DFT results

a-In–Ga–Zn–O with cation ratio In:Ga:Zn = 5:1:6, O atom (bonded to 2 In and 2 Zn; to 1 In and 2 Zn without the defect; 2.81 Å from the defect) at an O vacancy holding one H (charge -1; as H on metal; the missing O was bonded to 2 In and 2 Zn; nearest metals Zn at 2.0 Å, Zn at 2.1 Å, In at 2.1 Å, In at 2.3 Å and In at 3.7 Å) by HSE06 on r²SCAN geometries (remark: such values missed their lab check; a learned potential made the glass; metals trap two of the electrons, and in HSE06 such forms are almost never as stable as charge +1; includes a lasting rearrangement of the glass) => ¹⁷O C_Q -2.27 MHz
amorphous InGaZnO4 with a low mass density of 5.53 g cm⁻³, O atom (of a hydroxyl; neighbours Zn at 2.05 Å (which has 4 O), In at 2.16 Å (6 O), In at 2.57 Å (6 O); H at 0.968 Å; 0.97 Å from the defect) at interstitial H (charge +1; as a hydroxyl; nearest metals Zn at 2.4 Å, In at 2.6 Å, In at 2.7 Å, Ga at 2.9 Å and In at 3.4 Å) by r²SCAN (remark: such values missed their lab check; a learned potential made the glass; includes a lasting rearrangement of the glass) => ¹⁷O C_Q -6.07 MHz, asymmetry parameter η of the electric field gradient tensor 0.17
non-crystalline In2O3, O atom (bonded to 3 In; 3.20 Å from the defect) at interstitial H (charge +1; as a hydroxyl; nearest metals In at 2.5 Å, In at 2.5 Å, In at 2.6 Å, In at 2.7 Å and In at 2.8 Å) by HSE06 on r²SCAN geometries (remark: such values missed their lab check; a learned potential made the glass) => ¹⁷O C_Q 4.61 MHz
a-In–Ga–Zn–O with cation ratio In:Ga:Zn = 2:1:1, O atom (bonded to 2 In, 1 Ga and 1 Zn at 1.89 to 2.37 Å), defect-free, quenched sample 5 by HSE06 on r²SCAN geometries (remark: such values missed their lab check; a learned potential made the glass) => ¹⁷O C_Q 3.23 MHz
a-In-Ga-O (cation ratio In:Ga = 1:1), O atom (bonded to 2 In and 1 Ga; 2.94 Å from the defect) at interstitial H (charge -1; as H on metal; nearest metals Ga at 1.6 Å, Ga at 2.5 Å, Ga at 2.5 Å, In at 2.9 Å and Ga at 3.2 Å) by HSE06 on r²SCAN geometries (remark: such values missed their lab check; a learned potential made the glass; usually not the lowest form at this charge) => ¹⁷O C_Q 5.18 MHz
a-In–Ga–Zn–O with cation ratio In:Ga:Zn = 1:1:4, O atom (bonded to 1 Ga and 3 Zn; 3.12 Å from the defect) at an O vacancy (charge 0; the missing O was bonded to 4 Zn; nearest metals Zn at 1.7 Å, Zn at 1.8 Å, Zn at 2.0 Å, Zn at 2.1 Å and Zn at 2.8 Å) by LAK on r²SCAN geometries (remark: such values missed their lab check; a learned potential made the glass) => ¹⁷O C_Q 1.94 MHz
a-In–Ga–Zn–O with cation ratio In:Ga:Zn = 1:1:2, O atom (bonded to 1 Ga and 3 Zn; 3.40 Å from the defect) at interstitial H (charge +1; as a hydroxyl; nearest metals Ga at 2.5 Å, Zn at 2.6 Å, Zn at 2.6 Å, Ga at 2.7 Å and In at 2.7 Å) by HSE06 on r²SCAN geometries (remark: such values missed their lab check; a learned potential made the glass) => ¹⁷O C_Q -4.81 MHz
a-In–Ga–Zn–O with cation ratio In:Ga:Zn = 1:3:2, O atom (bonded to 2 In, 1 Ga and 1 Zn at 1.86 to 2.39 Å), defect-free, quenched sample 2 by r²SCAN (remark: such values missed their lab check; a learned potential made the glass) => ¹⁷O C_Q -2.48 MHz, asymmetry parameter η of the electric field gradient tensor 0.82
a-Ga-Zn-O (cation ratio Ga:Zn = 1:2), O atom (bonded to 3 Zn; 2.87 Å from the defect) at interstitial H (charge +1; as a hydroxyl; nearest metals Ga at 2.4 Å, Zn at 2.4 Å, Zn at 2.4 Å, Zn at 2.7 Å and Zn at 2.9 Å) by HSE06 on r²SCAN geometries (remark: such values missed their lab check; a learned potential made the glass; includes a lasting rearrangement of the glass) => ¹⁷O C_Q 5.10 MHz